compound & symmetry & theory & EFG V$_{zz}$ (Ir) [×10²¹ V/m²] & asymmetry parameter η of the Ir EFG tensor \\
\hline
La$_2$IrPt$_3$Al$_4$ & P$\bar{4}$m2 & r²SCAN & 7.92 & 0.00 \\